When an In atom (bonded to 5 O at 2.04 to 2.20 Å) in amorphous-phase In2O3 (quenched, defect-free, sample ID 7) is calculated with HSE06 on r2SCAN geometries (remark: such values missed their lab check, which had only other elements; a learned potential made the glass), the indium-115 quadrupolar coupling C_Q is 115 MHz.

When solid Cr(C6H5Cl)(CO)3 (C6H5Cl has SMILES Clc1ccccc1) (molecular crystal, space group P212121, 4 formula units per primitive cell) is calculated with PBE0-D4//rev-vdW-DF2 (remark: the same calculation in rev-vdW-DF2 missed its lab check on differences between like compounds), the static sublimation energy without vibrational contributions is 103.1 kJ/mol, the Δ_subH at 298 K is 97.1 kJ/mol and the D4 contribution to ΔE_sub (static) is 90.5 kJ/mol.

When an O atom (bonded to Ru, and to Si of the surface; one of 2 alike) of intact adsorbed RuO4 on OH/H-terminated Si0.5Ge0.5(100) (OH on Si and H on Ge of each dimer, alternating sides along the row) (adsorption density 0.82 nm⁻²) is calculated with PBEsol ΔSCF on r2SCAN+rVV10 geometries (remark: not checked against measurements; one random arrangement of the alloy; at best metastable, as a reacted form is lower; a bond of the surface opens; less sure, as electrons probably drifted into a level that the hole pulls down), the O 1s core-level shift (CLS) from the line of O bound to Ru in gas-phase RuO4 is -4.38 eV.

We ran r2SCAN meta-GGA on an isolated Ni atom dissolved in compacted a-SiO2 (total charge +1, sample mean over the set of cells) (remark: the glass is a bond-switching model) and found that its Bader charge of Ni in the initial state of the migration is 0.76 e, its net spin moment at the initial site of the migration path is 1 μ_B, its distance from Ni to its nearest atom at the start of migration is 2.02 Å and its initial-state strain energy of the glass matrix for migration is 0.60 eV.

When the reaction Hf* + 4 F* + 2 Hacac(g) → Hf vacancy + HfF2(acac)2(g) + 2 HF(g) at a top Hf atom (originally bonded to 6 F; already out on the surface, 6.3 Å from its lattice site) on fluorinated m-HfO2(-111) with 18.3 F/nm² (restructured surface, 1.31 nm² supercell) is calculated with rev-vdW-DF2//r2SCAN+rVV10 (remark: r2SCAN+rVV10 missed its lab check on which materials etch; the surface has many rebuilt forms, and lower ones may exist; the surface is metastable, as it has a lower form), the net reaction energy per atom removed is 1.67 eV.

When a Ga atom (bonded to 4 O; 3.70 Å from the defect) at an O vacancy holding two H (charge 0; as two H on metals; the missing O was bonded to 2 In and 2 Zn; nearest metals Zn at 1.8 Å, In at 2.2 Å, In at 2.4 Å, Zn at 2.6 Å and Ga at 3.3 Å) in a-In–Ga–Zn–O with cation ratio In:Ga:Zn = 1:1:2 is calculated with r2SCAN meta-GGA (remark: such values missed their lab check; a learned potential made the glass), the ⁷¹Ga NMR quadrupolar coupling parameter C_Q is -22.5 MHz and the EFG asymmetry parameter η is 0.46.

When Ni_Ga at the As core of the 30° Shockley partial dislocation in gallium(III) arsenide (F-43m) (Burgers vector 1/6⟨112⟩, line along ⟨110⟩, glide plane (111), core structure: glide set, with its core atoms paired along the line, one defect per 16.0 Å of line) is calculated with r2SCAN meta-GGA (remark: this method missed its lab check in Si; includes the potential of a charged line, which depends on the cell), the Eb to the dislocation (Eb > 0 attractive), EF − E_VBM = 0.1 eV is 0.50 eV and the Eb to the dislocation (Eb > 0 attractive), EF − E_VBM = 0.65 eV is 0.61 eV.

When the gas-phase reaction RuH2Cl2 + H2 → RuH3Cl + HCl is calculated with PBE0-D3(BJ)//ωB97X-D3(BJ) (remark: the same calculation in ωB97M-V missed its lab check on transition metals' reaction enthalpies; a species has a lower, rearranged form; a species is a high-lying singlet, not what would really form), the ΔrH(298 K) is 112.8 kJ/mol.

We ran CCSD(T)//ωB97X-D3(BJ) on the gas-phase dissociative electron attachment e⁻ + RhCp(PH3) → RhCp⁻ + PH3 (remark: not checked against measurements; a ground state's spin is unsure) and found that its 0 K thermochemical limit for the reaction is 0.88 eV.

We ran r2SCAN meta-GGA on (100) cleavage through a layer of interstitial He in molybdenum (Im-3m) (helium sheet concentration 2.52/nm², equivalent to 1 in every 4 primitive planar cells, neutral supercell, split at an interlayer distance of 1.58 Å) (remark: r2SCAN probably overstates the clean faces' magnetism) and found that its energy per unit area to pull the two half-crystals rigidly apart by 0.25 Å is 0.316 J/m2, its energy per unit area to pull the two half-crystals rigidly apart by 0.45 Å is 0.844 J/m2, its energy per unit area to pull the two half-crystals rigidly apart by 0.65 Å is 1.461 J/m2, its energy per unit area to pull the two half-crystals rigidly apart by 0.9 Å is 2.228 J/m2, its energy per unit area to pull the two half-crystals rigidly apart by 1.4 Å is 3.507 J/m2 and its energy per unit area to pull the two half-crystals rigidly apart by 2.2 Å is 4.727 J/m2.

When an O atom (bonded to 2 In and 2 Zn; 3.69 Å from the defect) at an O vacancy holding one H (charge -1; as H on metal; the missing O was bonded to 3 In and 1 Ga; nearest metals In at 2.2 Å, In at 2.6 Å, Ga at 2.7 Å, In at 2.8 Å and In at 3.3 Å) in a-In–Ga–Zn–O with cation ratio In:Ga:Zn = 5:1:6 is calculated with r2SCAN meta-GGA (remark: not checked against measurements; a learned potential made the glass; it may ionize in a larger cell; metals trap two of the electrons, and in HSE06 such forms are almost never as stable as charge +1; without the cell's charged background, about 0.2 eV higher per unit of positive charge; with the core hole its sign may differ), the initial-state ΔBE(O 1s) vs. the O mean in the defect-free film is -0.07 eV and the initial-state O 1s core-level binding energy shift relative to the same atom in the defect-free structure is -0.10 eV.

When H diffusing outward at the Al-terminated γ-phase TiAl(110) surface (indices of the four-atom cell, 1.5 H atoms/nm², from its most stable site 2.15 to 5 Å deep to that up to 2.15 Å deep, no tunneling) is calculated with rev-vdW-DF2 + harmonic transition-state theory (remark: not checked against measurements), the log₁₀ rate constant (s⁻¹) at 200 °C is 6.3, the log₁₀ rate constant (s⁻¹) at 300 °C is 7.5 and the log₁₀ rate constant (s⁻¹) at 400 °C is 8.2.